Computed values

[PBEsol] Co3NiSiGe (Pmn21, No. 31): magnetic moment = 0.26 μB/atom
[PBEsol] L21 ZrCu2In, (110) slab, thickness t = 4.5 Å: D(E) averaged from about 0.2 eV below to about 0.2 eV above EF = 0.734 states/eV per atom
[r2SCAN] Ba3Sr3Ca (P63/m), (0001) surface, 3.4 Å film: WF = 2.48 eV
[r2SCAN] Cs3KAg2Sb2 (Pm, No. 6): calculated max. energy gap near EF = 1.383 eV, calculated gap between the highest occupied and lowest unoccupied levels = 1.383 eV
[r2SCAN+SOC] Sc4Pt3Ga (R-3m, No. 166), In_Ga, 1 out of 4: D(E) averaged from about 0.4 eV below to about 0.4 eV above EF = 0.570 states/eV per atom
[HSE06] Mo2CoB2, (100) film, about 11 Å thick, with Rh for the outermost Co: D(E) averaged from about 0.2 eV below to about 0.2 eV above EF = 0.465 states/eV per atom
[HSE06+D3(BJ)] WMo2Se4Te2 (Cm, No. 8), free-standing 2D crystal, 2L (remark: doubtful): IP = 5.77 eV
[LDA] CdHgZnSe3 (Cm, No. 8), (010) slab, thickness t = 8.4 Å (remark: doubtful: it includes the strain energy of another functional's geometry): surface energy σ = 0.47 J/m²
[HSE06] YSc2InN4 (Imma, No. 74), (110) slab, thickness t = 9.2 Å: calculated minimum direct band gap = 2.281 eV
[r2SCAN] TiTaN (P3m1, No. 156): D(E) averaged from about 0.4 eV below to about 0.4 eV above EF = 0.293 states/eV per atom
[PBEsol] Ba2YPdO6 (Fm-3m, No. 225), Sc_Y, 1 out of 4: D(E) averaged from about 0.4 eV below to about 0.4 eV above EF = 0.714 states/eV per atom
[PBEsol] orthorhombic InS (Pnnm), Rh substituting for In, 12.5% Rh: calculated gap between the highest occupied and lowest unoccupied levels = 0.000 eV
[optB86b-vdW] ZrS (I41md, No. 109), Bi_Zr, 1 out of 18 (remark: doubtful: it includes the strain energy of another functional's geometry): substitution energy E_sub = 4.48 eV
[PBEsol] HfZr3Pt4Ga2Bi2 (C2, No. 5): mean atomic volume = 20.9 Å^3/atom
[rev-vdW-DF2] MgSc3Ir2 (P4/mmm, No. 123), (110) slab, thickness t = 4.4 Å (remark: doubtful: it includes the strain energy of another functional's geometry): surface energy σ = 1.42 J/m²
[vdW-DF3-opt2] NiAs-type TiS, C_S, 1 out of 18: D(E) averaged from about 0.4 eV below to about 0.4 eV above EF = 0.667 states/eV per atom